{"compound": "rutile tin(IV) oxide", "system": "substitutional nitrogen on the oxygen site (NO), M_tot = 1 μ_B at q = +4, M_tot = 2 μ_B at q = +3, metastable state at q = +4", "method": "DD-r2SCAN", "remark": "it has rearranged away from the named sites; the same atoms are lower as another defect; one charge is never the lowest (negative U); an unsure charge correction", "trap level Et − Ev (+3/+4) [eV]": 1.22, "trap depth Ec − Et (+3/+4) [eV]": 2.76}
{"compound": "diffusion of the pair of substitutional S and a vacancy on Si sites along the coincidence interface of tetragonal MoSi2(110) with Ti-terminated TiN(111)", "system": "4:9 heterointerface supercell, azimuthal angle 0.1°, misfit strain of 0.9% and 0.6% accommodated in TiN", "method": "r2SCAN", "remark": "this method missed its lab check; an idealized interface", "energy barrier to migration along [-111] [eV]": 3.09, "Em (in-plane, ⊥ [-111]) [eV]": 3.09, "minimum migration barrier over directions, relative to the bulk value [eV]": 1.94, "migration barrier in the easiest direction minus the bulk's, plus the segregation energy [eV]": 0.00}
{"compound": "monoclinic hafnium dioxide", "space_group": "P2_1/c, monoclinic", "system": "pair made of substitutional silicon on the hafnium site and substitutional indium on the hafnium site (SiHf–InHf), charge 0, spin 1/2, about C1 symmetry, nucleus: Si with 5 O at 1.67 to 1.84 Å, part of the defect, 1.73 Å from the atom with the most spin", "method": "PBEsol on HSE06 geometries", "remark": "a lower, rearranged state exists; the isotropic part lacks core polarization", "Fermi-contact hyperfine coupling a for silicon-29 [MHz]": 17.6, "b(²⁹Si) (A∥ = a + 2b) [MHz]": -0.46}
{"compound": "HfZrO4", "space_group": "Pc", "system": "N on O's site next to Ta on Hf's site, polar orthorhombic phase, Hf and Zr in alternate (001) planes, charge +2, on the O site with 2 Hf at 2.04 to 2.13 Å and 1 Zr at 2.17 Å, atom: N with 1 O at 1.55 Å, 1 Ta at 2.13 Å, 1 Hf at 2.18 Å and 1 Zr at 2.33 Å, part of the defect", "method": "r2SCAN ΔSCF", "remark": "such values missed their lab check", "N 1s core-level shift with respect to N_O in the -1 charge state [eV]": 3.16, "initial-state N 1s binding-energy shift with respect to the N_O defect with charge -1 [eV]": 2.91, "N 1s XPS shift due to final-state effects (referenced to nitrogen substituting for oxygen in the -1 charge state) [eV]": 0.25}
{"compound": "amorphous Ga-Zn oxide (Ga:Zn = 5:1)", "system": "Ga atom (with a share of the trapped electrons; neighbours O at 1.91, 1.91 and 1.92 Å; nearest metal Zn at 2.48 Å; 1.78 Å from the defect) at an O vacancy holding one H (charge -1; as H on metal; the missing O was bonded to 2 Ga and 2 Zn; nearest metals Zn at 1.6 Å, Ga at 1.8 Å, Ga at 2.1 Å, Zn at 2.2 Å and Ga at 3.2 Å)", "method": "r2SCAN", "remark": "not checked against measurements; a learned potential made the glass; metals trap two of the electrons; without the cell's charged background, about 0.2 eV higher per unit of positive charge; with the core hole its sign may differ", "initial-state Ga 1s core-level binding energy shift relative to the Ga average in the defect-free film [eV]": -0.50, "initial-state Ga 1s core-level binding energy shift relative to the same atom in the defect-free structure [eV]": -0.69}
{"compound": "titanium trialuminide", "space_group": "I4/mmm, tetragonal", "system": "site-exchange disorder, D0₂₂, long-range order parameter S = 0.00 (S = 1 fully ordered, S = 0 random), ferromagnetic starting moments", "method": "PBEsol", "remark": "a cell changed shape, which a film might not allow; relaxed without spin", "crystal density [g/cc]": 3.34, "volume dilatation referred to a perfect lattice of as many sites (uncertain by no less than 0.5 percentage points) [%]": 2.9}
{"compound": "rhombohedral lanthanum aluminum oxide", "space_group": "R-3c, rhombohedral", "system": "pair made of substitutional strontium on the lanthanum site and substitutional strontium on the lanthanum site (SrLa–SrLa), lowest-energy configuration for each charge state", "method": "r2SCAN", "remark": "rough, as the host's stress is far from linear; the pair may not be bound; not checked against measurements", "minimum eigenvalue of the elastic dipole tensor P(q = -2), electron chemical potential at the VBM (positive for a defect that expands the host) [eV]": -0.8, "middle eigenvalue of the elastic dipole tensor, charge state -2, EF at the valence band maximum (positive for lattice expansion) [eV]": 0.6, "largest eigenvalue of the defect force-dipole tensor at charge -2, with the Fermi level at the valence band edge (positive when the defect expands the lattice) [eV]": 3.3}
{"compound": "the reaction MoO2(acac)2* → MoO(acac)2* + O* on Mo(110) precovered with 9.1 CO per nm²", "system": "1.75 nm² cell, acac: acetylacetonate", "method": "rev-vdW-DF2", "remark": "this method missed its lab check on clean surfaces' barriers; the barrier may be too high, as the path starts above the reactants' lowest state", "transition-state energy relative to the adsorbed reactant [eV]": 0.65, "transition-state energy relative to the gas-phase reactant [eV]": -3.12}
{"compound": "carborundum", "space_group": "F-43m, cubic", "system": "under uniaxial strain perpendicular to (100), in-plane lattice parameters fixed", "method": "r2SCAN", "energy relative to the unstrained structure at 18% tensile strain [meV/atom]": 393.8, "energy relative to the unstrained structure at 21% tensile strain [meV/atom]": 525.4, "energy relative to the unstrained structure at 24% tensile strain [meV/atom]": 671.8, "energy relative to the unstrained structure at 27% tensile strain [meV/atom]": 831.2, "energy relative to the unstrained structure at 30% tensile strain [meV/atom]": 1001.8}
{"compound": "amorphous Ga2O3", "system": "O atom (bonded to 3 Ga at 1.82 to 1.93 Å) (the higher in coupling of 2 such), defect-free, quenched sample 8", "method": "HSE06 on r2SCAN geometries", "remark": "such values missed their lab check; a learned potential made the glass", "¹⁷O quadrupole coupling constant (C_Q) [MHz]": 6.15}
{"compound": "H-terminated Si(100)-(2×1) (one H per dimer atom)", "system": "etch step (*Si)2(*SiH)SiH + H2O2(g) → (*Si)(*SiH)SiH(OH) + *Si(OH) (H2O2 breaking the Si-Si back bond; biaxially strained by -2%), simulation box with 1.14 nm² in-plane area", "method": "RPBE//r2SCAN+rVV10", "remark": "not checked against measurements", "E_rxn (product minus isolated reactants) [eV]": -3.01}
{"compound": "SiCl* on Si-terminated Mo3Si(110) precovered with 14.8 Si*/nm²", "system": "slab area 1.35 × 10⁻¹⁴ cm² per cell", "method": "r2SCAN+rVV10//rev-vdW-DF2", "remark": "the same calculation in rev-vdW-DF2 missed its lab check on clean surfaces; the layer has a lower arrangement that the search missed", "formation energy E_f with respect to gaseous SiH4, HCl and H2 [eV]": -1.01}
{"compound": "Fd-3m Si with [Zn_Si] = 1.5×10²¹ cm⁻³ (3.12% of lattice sites)", "system": "periodic dopants in the neutral charge state, lattice vectors of the r2SCAN-relaxed undoped host, spin-orbit effects omitted", "method": "TASK on r2SCAN geometries", "remark": "not checked against measurements", "ratio of free-hole concentration to dopant concentration": 2}
{"compound": "Sr atom dissolved interstitially in amorphous AlN", "system": "averaged over the lowest-energy site in each cell", "method": "DD-PBE0 on r2SCAN geometries", "remark": "not checked against measurements; a learned potential made the glass; a charge between them is left out, as it didn't stay on the guest", "trap level Et − Ev (0/+2) [eV]": 2.73}
{"compound": "half-monolayer (2×1) phase of O in triply coordinated sites on W(110)", "system": "surface W atom (bonded to 2 O and 10 W, and to O and Ru of the adsorbate; 1.0 Å below the adsorbate-free surface's top heavy atom; W-O 2.07 to 2.08 Å, W-W 2.66 to 3.57 Å, W-adsorbate O 2.15 Å, W-adsorbate Ru 2.54 Å) beside reacted RuO4 (split into O2Ru (on W) and 2 × O (on W)), surface coverage 0.88 nm⁻²", "method": "r2SCAN on r2SCAN+rVV10 geometries", "remark": "other products may be lower", "ground-state Bader charge of W [e]": 0.97, "Bader charge of W with the core hole (hole charge included) [e]": 0.43}
{"compound": "non-crystalline In-Ga oxide of metal composition In:Ga = 1:2", "system": "O atom (neighbours Ga at 1.78 Å (which has 4 O), In at 1.97 Å (4 O); 2.92 Å from the defect) at an O vacancy (charge 0; the missing O was bonded to 2 In and 1 Ga; nearest metals In at 1.8 Å, Ga at 1.8 Å, In at 2.5 Å, Ga at 3.6 Å and Ga at 3.6 Å), broadening of 1 eV, energy axis shifted so the ZnO peak matches experiment", "method": "r2SCAN with a full core hole", "remark": "not checked against measurements; a learned potential made the glass", "O K-edge absorption cross section at the 1st of 4 peaks [Mb]": 0.47, "O K-edge XAS peak cross-section (peak 2 of 4) [Mb]": 0.92, "absolute height of the 3rd of 4 oxygen K-edge absorption peaks [Mb]": 0.68, "O K-edge XAS intensity at the top of peak 4 of 4 (as a cross section) [Mb]": 0.48}